crystal  space group  system  functional  V/N [A^3/atom]
CoPtNi$_2$Si$_4$ (cobalt platinum nickel silicide)  Pm  -  r2SCAN meta-GGA  12.6
ordered CuInS$_{1.5}$Se$_{0.5}$  C2  biaxial ε$_∥$ = -1%, (001) plane  PBE+D3  21.7